DFT results

formula, symmetry, case, functional, remark, result
"H-covered Ge(001)-2×1, with its top layer of Si", -, "reaction H* + H* → H2(g) (recombinative desorption) with one atom from each of two neighbouring top atoms that aren't dimerised (SiH-H and SiH-H), 2.56 nm² cell", transition-state theory on rev-vdW-DF2//r2SCAN+rVV10, r2SCAN+rVV10 missed its lab check on barriers; a lower path may exist, "log k (base 10, s⁻¹), 300 °C -6.6; log k (base 10, s⁻¹), 400 °C -3.3; log k (base 10, s⁻¹), 500 °C -0.8"
gas-phase dissociation BCl3(PH3)⁺ (in loosely held pieces) → BCl3⁺ + PH3, -, -, ωB97M-V//ωB97X-D3(BJ), not checked against measurements; DFT may falsely share the charge between the ion's pieces, dissociation energy D_0 2.16 eV
"Ru(0001) (bare) versus SiOCH, represented by methylated amorphous SiO2 with 2.8 Si–CH3 and 1.4 OH per nm²", -, "initial uptake of bis(ethylcyclopentadienyl)ruthenium after the inhibitor diethyl disulfide (100 Pa; a full layer wherever it stays), gas-phase precursor at a pressure of 10 Pa", transition-state theory on r2SCAN+rVV10 (no better than guessing on published processes), "this method missed its lab check on sticking probabilities; first steps on ideal surfaces, not a film's selectivity; one patch of a glass that a learned potential made; the limits are for a further step that takes 1 s or no time; the slab may have a lower form; this approach missed its lab check on selectivity; uptake on Ru(0001) is rough; uptake on SiOCH may be too high", lower limit of log10 r_uptake(Ru(0001)) − log10 r_uptake(SiOCH) at 150 °C 11.8; upper estimate of log10 of the uptake rate on Ru(0001) relative to SiOCH at 150 °C 15.7
reaction Cu(CH3CH(CH2)CH3)* + H* → Cu* + CH3CH(CH3)CH3* on Al-terminated θ-CuAl2(001), -, -, harmonic transition-state theory on r2SCAN+rVV10//rev-vdW-DF2, the same calculation in rev-vdW-DF2 missed its lab check on barriers; the surface itself rearranges, "log10(k_rev/s⁻¹) at 300 °C, per site at unit coverages 3.3"
wurtzite ZnO, P63mc, "vacancy of O, net spin 1 μB at charge +1 and 0 μB at charge 0", HSE06, "one charge is never the lowest (negative U); from an extrapolated curve; such barriers missed their lab check, and real ones can be far lower", "classical electron-capture energy barrier from the crossing of the configuration-coordinate curves, initial charge +1 0.00 eV"
a free-standing (001) film of 6 cation layers cut from polar orthorhombic (Pca21) HfO2, -, "polar axis c, 1×2 cell, with 2 × (OH⁻ added on the positive face and H⁺ added on the negative face), doped with 1 N for O and 1 F for O per 52 Å² cell, dopants in the outermost cation layer at the polarization's positive face", PBEsol on r2SCAN+rVV10 geometries, not checked against measurements; includes a lasting rearrangement of the host; sensitive to the arrangement of H, change in the vacuum level difference across the slab relative to the undoped slab (positively polarised face minus negatively polarised face) -0.25 eV
α-cristobalite SiO2(101) with 4.9 single silanols per nm², -, "reaction O-Mo(NtBu)2(NMe2)* + H2S → O-Mo(NtBu)2(SH)* + HNMe2 (co-reactant's ligand exchange; following O-H* + Mo(NtBu)2(NMe2)2 → O-Mo(NtBu)2(NMe2)* + HNMe2; the grafted Mo is bonded to one O of the surface), 1.63 nm² cell", ωB97M-V//r2SCAN+rVV10, r2SCAN+rVV10 missed its lab check on barriers, "activation barrier relative to an intermediate 0.65 eV; apparent activation energy (TS relative to the separated reactants) -0.03 eV; reverse barrier from an intermediate 0.89 eV; overall activation energy, largest rise from any state to a later one, with desorption included 0.92 eV"
clean Cu(111), -, "bis(ethylcyclopentadienyl)ruthenium adsorbed on a full inhibitor layer of butanethiol (bound by BuSH → C4H9S* + ½ H2; 6.1 per nm²), 1.48 nm² supercell, gas pressure 10 Pa", transition-state theory on rev-vdW-DF2//r2SCAN+rVV10, not checked against measurements; with estimated vibrations, "log10 θ_mol,eq (fractional, non-reactive) at 250 °C -11.1"
SiHCl3(ads) on NiSi(111) with Ni/Si termination, -, -, rev-vdW-DF2, -, maximum Cl–Si bond distance in the adsorbate 2.05 angstrom; intramolecular Si–H bond length of the adsorbed species 1.48 angstrom
Hf(OEt)4 adsorbed on β-Si3N4(0001) with 6.0 F and 6.0 NH per nm², -, "adsorbed without dissociation, 0.67/nm²", rev-vdW-DF2//r2SCAN+rVV10, "not checked against measurements; counts from the monomer, though the vapour can be largely dimers", adsorption energy (negative if bound) -0.84 eV
an intermediate of the gas-phase ligand exchange AlCl3 + AlI3 → AlCl2I + AlClI2, -, "singlet, with both the old and the new bonds", PBE0-D3(BJ)//ωB97X-D3(BJ), not checked against measurements, "enthalpy minus the summed enthalpies of the isolated reactants, all at 298 K -120.6 kJ mol⁻¹"
amorphous InGaZnO4 with 6.9 OH per nm², -, "surface Ga atom (bonded to 4 O, and to Cl of the adsorbate; 1.0 Å below the adsorbate-free surface's top heavy atom) beside the adsorbed product of the step O-H* + HfCl4 → O-HfCl3* + HCl, coverage 0.86 per nm²", r2SCAN on r2SCAN+rVV10 geometries, "one small patch, and a learned potential made the glass; the surface is metastable, as it has a lower form; the product may have lower forms", "atoms-in-molecules (AIM) charge on Ga in the ground state 1.90 e; final-state Bader charge of Ga, including the core-hole charge 2.27 e"